{"compound": "Cl-for-O substitution in amorphous In-Ga oxide with 1 In to every 1 Ga", "method": "HSE06", "remark": "a learned potential made the glass; not checked against measurements; a lower hop is often missed; one hop doesn't show how mobile it is", "site-to-site σ of the lowest single-hop barrier, Cl moving in charge state +1 [eV]": 0.66}
{"compound": "diamond-cubic germanium", "space_group": "Fd-3m", "system": "substitutional sulfur dopant (SGe), expt. lattice, q = +1, Td", "method": "r2SCAN", "remark": "the cell may be too small", "mean bond length d_S–Ge from the defect S to its 4 nearest Ge atoms (64-atom host supercell, 1×1×1 k-mesh) [angstrom]": 2.519, "total magnetic moment (spin contribution) [Bohr magnetons]": 1}
{"compound": "amorphous In-Ga-Zn oxide (In:Ga:Zn = 3:1:1)", "system": "Ga atom (with a share of the trapped electrons; neighbours O at 1.88, 1.89 and 2.01 Å; nearest metal In at 2.80 Å; 1.45 Å from the defect) at an O vacancy (charge 0; the missing O was bonded to 2 In, 1 Ga and 1 Zn; nearest metals Ga at 1.4 Å, In at 2.0 Å, In at 2.2 Å, Zn at 2.6 Å and Ga at 3.2 Å)", "method": "LAK ΔSCF on r2SCAN geometries", "remark": "not checked against measurements; a learned potential made the glass; it may ionize in a larger cell", "Ga 2p binding energy relative to the average for gallium in the defect-free film [eV]": -0.69}
{"compound": "hydroxylated wurtzite ZnO(10-10) with 3.0 terminal OH, 3.0 bridging OH and 3.0 H2O per nm²", "system": "N atom (in C6H18N3Zr; bonded to 2 C and Zr; one of 3 alike) of the adsorbed product of the step O-H* + Zr(NMe2)4 → O-Zr(NMe2)3* + HNMe2, 0.75 nm⁻² coverage", "method": "r2SCAN on r2SCAN+rVV10 geometries", "remark": "the product may have lower forms", "Q_Bader of N (ground state) [e]": -1.30, "atoms-in-molecules (AIM) charge on N with the core vacancy present and its charge counted [e]": -1.21, "change in adsorbate Bader electron population from the ground state to the core-hole state (overestimates electron transfer)": 0.12, "range of initial-state N 1s core-level shifts among like atoms (max − min) [eV]": 0.12}
{"compound": "beta-Ga2O3", "space_group": "C2/m", "system": "C on O's site next to Li on Ga's site, charge +1, spin 1/2, on the Ga site with 6 O at a mean 2.00 Å and the O site with 4 Ga at a mean 2.01 Å, about Cs symmetry, nucleus: Ga with 3 O at 1.83 to 1.84 Å and 1 C at 2.01 Å, 2.01 Å from the atom with the most spin", "method": "DD-PBE0 on HSE06 geometries", "remark": "this charge is never the stable one", "⁶⁹Ga quadrupolar coupling constant CQ [MHz]": -24.3, "Voronoi spin population of the atom [electrons]": 0.034}
{"compound": "amorphous oxide with a metal composition of In:Ga:Zn = 2:3:1", "system": "O atom (bonded to 2 In and 2 Ga; to 2 In and 1 Ga without the defect; 3.32 Å from the defect) at an O vacancy with one H 3.4 Å away (charge -1; as H on metal; the missing O was bonded to 2 In, 1 Ga and 1 Zn; the metals nearest to the vacant site are In at 1.5 Å, In at 1.8 Å, In at 2.6 Å, In at 2.8 Å and Ga at 3.4 Å)", "method": "HSE06 on r2SCAN geometries", "remark": "such values missed their lab check; a learned potential made the glass; metals trap two of the electrons, and in HSE06 such forms are almost never as stable as charge +1", "NQCC C_Q for ¹⁷O [MHz]": -3.63}
{"compound": "polar orthorhombic Hf0.5Zr0.5O2 (space group Pca2_1) with 6.25% of the cations replaced by Y and 3.12% of the anions replaced by H", "system": "zero stress, single Hf15Zr15Y2O62H2 SQS cell, homogeneous polarization switching with polar and spacer layers interchanged", "method": "r2SCAN+rVV10", "remark": "not checked against measurements; the band's highest image may be no saddle; another path to the same state is lower", "ΔEsw (switching barrier) [meV per formula unit]": 105.0}
{"compound": "H interstitial near the SiO2/4H-SiC(11-20) interface", "system": "host a-SiO2, depth from interface 1: 0.1 Å, bonded neighbors: 1 C at q = +1, 2 Si at q = -1", "method": "HSE06", "remark": "one site in one model; its depth differs with its charge; this method missed its lab check; includes rebonding", "fixed-geometry -1 → 0 level above the valence-band edge of 4H-SiC [eV]": 0.40, "E(q = 0, geometry of q = -1) − E(q = 0, relaxed geometry) [eV]": 1.95, "ΔQ = (Σ mi ΔR_i²)^½ between charge states 0 and -1 [amu^½ Å]": 8.7}
{"compound": "amorphous Si28B6P4O75 (BPSG, 3 B : 2 P : 14 Si)", "system": "reaction P-O + H2S → P-SH + H-O of one molecule with one P-O bond, selected P–O bond, r = 1.57 Å, low TS and product energy, P (attacked) bound to 4 O, O (leaving) bound to 1 P and 1 Si at 151° to the bond", "method": "r2SCAN on r2SCAN+rVV10 geometries", "remark": "not checked against measurements; the glass is a bond-switching model", "pre-reaction complex (PRC) formation energy from the free gas molecule and the empty glass host [eV]": 0.00}
{"compound": "cleavage of Si2Cl6* to 2 SiCl3* on Si-terminated Mo3Si(110) at 3.0 PF3 nm⁻² precoverage", "system": "slab area 1.35 × 10⁻¹⁴ cm² per cell", "method": "optB88-vdW//rev-vdW-DF2", "remark": "the same calculation in rev-vdW-DF2 missed its lab check on clean surfaces' barriers; the layer rearranges into a higher form than its reference, and a lower one may exist; only an estimate, as no saddle converged", "Ea from the adsorbed reactant [eV]": 0.69}
{"compound": "gas-phase dissociation V(O)Et3 → V(O)Et2 + C2H5", "method": "PBE0-D3(BJ)//ωB97X-D3(BJ)", "remark": "not checked against measurements", "bond dissociation energy at 0 K [eV]": 1.93}
{"compound": "PZT 50/50", "space_group": "R3m", "system": "interstitial iron atom (Fe_i)", "method": "HSE06", "remark": "a lower state may be missing; this method missed its lab check on levels", "full width at half maximum of the emission band at 300 K for electron capture at charge +3 [eV]": 0.78}
{"compound": "threefold-coordinated Ga with a dangling bond, bonded to two As and one O, near the interface of Al2O3 on the cation-terminated In0.5Ga0.5As(001) surface", "system": "0.5 Å into the In0.5Ga0.5As from interface 1, the upper cation-terminated (001) face of In0.5Ga0.5As against Al2O3, total charge 0, reaction: among the atoms of Ga-H + HCl, a step that breaks Cl-H and forms In-Cl, Al-O and H-H", "method": "HISS", "remark": "one path at one site in one model; a more direct path may be much lower; the H2 is bound to the site; an end point may not be fully relaxed; not checked against measurements", "forward activation energy [eV]": 0.13}
{"compound": "F-terminated diamond(111) with one F per top C atom", "system": "etch step (*C)3CF + F(g) → (*C)2CF2 + *C• (F• breaking the C-C back bond), periodic surface cell, 0.88 nm² in area", "method": "rev-vdW-DF2//r2SCAN+rVV10", "remark": "r2SCAN+rVV10 missed its lab check on barriers; semilocal DFT tends to lower or remove radicals' barriers", "activation barrier relative to the adsorbed state [eV]": 5.17, "relative energy of the transition state, with the separated reactants as zero [eV]": 5.02}
{"compound": "the reaction Al(C2H5)F2* → AlF2* + C2H5* on Al-terminated D023-ZrAl3(110)", "method": "rev-vdW-DF2", "stretched Al-C bond length in the TS geometry (bond breaking) [angstrom]": 2.59, "TS imaginary mode frequency with a frozen slab (absolute value) [1/cm]": 55, "total net Bader charge of the adsorbed species in the TS geometry [e]": -1.34, "ZPE correction to Ea,fwd [eV]": -0.01}
{"compound": "a-In-Ga-O (cation ratio In:Ga = 3:1)", "system": "O atom (bonded to 4 In at 2.14 to 2.32 Å), quenched, defect-free, sample ID 8", "method": "r2SCAN", "remark": "such values missed their lab check; a learned potential made the glass", "NQCC C_Q for ¹⁷O [MHz]": -1.30, "electric field gradient asymmetry parameter": 0.44}